[HSE06] C interstitial near the SiO2/4H-SiC(1-100) interface, 1.2 Å into amorphous SiO2 from interface 2, bonded to 1 C + 3 Si at charge +2 and to 4 Si at charge -2 (remark: one site in one model; includes a wider rearrangement of the stack; the defect moves or rebonds away from this site; not converged with the cell's size; this method missed its lab check): optical charge-transition level from charge +1 to 0, relative to the 4H-SiC VBM = 1.87 eV, lattice relaxation energy following the vertical +1 → 0 transition = 0.61 eV, optical charge-transition level from charge 0 to +1, relative to the 4H-SiC VBM = 0.51 eV, lattice relaxation energy following the vertical 0 → +1 transition = 0.75 eV, offset ΔQ of the potential energy minima in the configuration coordinate diagram, +1/0 = 1.8 amu^½ Å